DFT results

Q: What does PBEsol on HSE06 geometries give for Ir_Ge in argutite (germanium dioxide) (charge 0, spin 1/2, about D2h symmetry, nucleus: Ge with 6 O at 1.88 to 1.91 Å, 3.44 Å from the atom with the most spin, mean of 4 alike)?
A: The nuclear quadrupole coupling constant C_Q of ⁷³Ge is 14.0 MHz and the atomic spin population (Voronoi partitioning) is 0.000 electrons.